Simulation summary

| Crystal | Symmetry | Case | Method | Remark | Result |
|---|---|---|---|---|---|
| zinc-blende gallium monoarsenide | - | As-site vacancy adjacent to the H interstitial (V_As–H_i), total magnetization (μB): 1 for q = +1, 0 for q = 0 | DD-r2SCAN | one charge is never the lowest (negative U); one vibration describes it poorly; such values missed their lab check | effective vibrational quantum ħΩ at charge +1 along the generalized coordinate Q between charge states +1 and 0 10 meV; S_HR in charge state 0, from the geometry of charge state +1 52; effective vibrational quantum ħΩ at charge 0 along the generalized coordinate Q between charge states +1 and 0 15 meV; emission FWHM at 0 K for electron capture in charge state +1 0.11 eV |
| Nb4N3 | I4/mmm | Bi-for-N substitution (BiN), energetically preferred site among the inequivalent ones | DFT (r2SCAN) | - | net Bader charge of bismuth -0.93 e; local magnetic moment on Bi 0 Bohr magnetons; defect relaxation volume 24.4 Å³; closest Bi-Nb contact 2.55 Å; closest Bi-N contact 3.09 Å |